DFT results

With revPBE, we obtain for Co2NiSi6 (space group I4/mmm) a D(E) averaged from about 0.2 eV below to about 0.2 eV above EF of 0.263 states/eV per atom.
With SCAN, we obtain for Sc4AlN5 (scandium aluminum nitride) (space group #166) a me* of 0.29 m_e.
Calculations on TaNbO5 (tantalum niobium oxide) (space group #26) (-4.5% uniaxial strain along [100]) with GGA-PBE yield a me* of 0.63 m_e.
Calculations on zirconium monosilicide (space group #221) with GGA-PBEsol yield a calculated E_gap of 0.00 eV. In experiments on ZrSi (phase not stated), the band gap is 0 eV (metallic, no gap).
Calculations on NaAg2MnF6 (sodium silver manganese fluoride) (space group #14) with PBE+U yield a largest atomic spin magnetic moment of 3.850 Bohr magnetons.
With GGA-PBEsol, we obtain for InScNiO4 (indium scandium nickel oxide) (space group #107) a calculated E_gap of 0.00 eV.
Calculations on Cu2InGaO4 (copper indium gallium oxide) (space group #12) with MACE-MPA-0 (machine-learned potential) yield an arithmetic mean of the Voigt and Reuss shear moduli of 44.05 GPa, an isotropic Young's modulus in the Voigt–Reuss–Hill (VRH) scheme of 118.4 GPa, a Poisson's ratio (Voigt–Reuss–Hill average) of 0.344, an aggregate compressional wave velocity VP of 5.533 km/s, a polycrystalline shear wave velocity of 2.701 km/s and a θD^el of 385.1 K.
Calculations on anti-K2NiF4-type Ca4As2O with LDA yield a C33 of 127.1 GPa, a C44 of 41.62 GPa, a Poisson's ratio (Voigt–Reuss–Hill average) of 0.207, an aggregate compressional wave velocity VP of 5.991 km/s, a polycrystalline shear wave velocity of 3.640 km/s and a θD^el of 430.2 K.
Calculations on Ir3Pb2Se2 (iridium lead selenide) (space group #166) with MACE-MPA-0 (machine-learned potential) (remark: doubtful: it relaxed to a cell whose proportions differ from the given one's by over 8%) yield a C44 of 21.63 GPa, a Poisson's ratio (Voigt–Reuss–Hill average) of 0.332, an aggregate compressional wave velocity VP of 2.906 km/s, a polycrystalline shear wave velocity of 1.456 km/s and a θD^el of 176.3 K.
With r²SCAN, we obtain for intermetallic MgAg2Au (space group #225) a density of 10.39 g cm⁻³, a mean NN distance of 2.831 angstrom, an a-axis lattice constant of 6.537 angstrom and an average nearest-neighbor distance at the 8-coordinate Au site of 2.831 angstrom.
With GGA-PBE, we obtain for Zn3Hg5S7Se (space group #156) (-1% biaxial strain in the (11-20) plane) a calculated E_gap of 0.00 eV.
Calculations on Sc3InAl2N6 (scandium indium aluminum nitride) (space group #156) (at 2 GPa) with GGA-PBEsol yield a mean atomic volume of 10.4 Å3/atom.
With SCAN, we obtain for Sc2Y3GaN6 (space group P4mm) (on the lattice of Sc2In3GaN6) a calculated E_gap of 0.51 eV.
Calculations on HfCoNi2Si4 (hafnium cobalt nickel silicide) (space group #6) (+0.8% uniaxial strain along [100]) with GGA-PBE yield a calculated E_gap of 0.00 eV.
Calculations on γ-triphosphorus pentanitride (space group #44) (-3.6% biaxial strain in the (001) plane, other dimensions held) with GGA-PBE yield a calculated E_gap of 2.60 eV. When P3N5 (amorphous) is measured, the optical gap is 5.1 eV (film, approximate value).
With HSEsol, we obtain for a two-dimensional crystal of cadmium iodide an EA of 3.56 eV.